First-principles data

DFT-PBEsol run on yttrium nickel antimonide (YNiSb) (space group F4̄3m), (001) plane strained biaxially by -3.6% finished: energy relative to the unstrained structure = 43.38 meV/atom, mean in-plane stress σ∥ (positive = tensile) = -9.951 GPa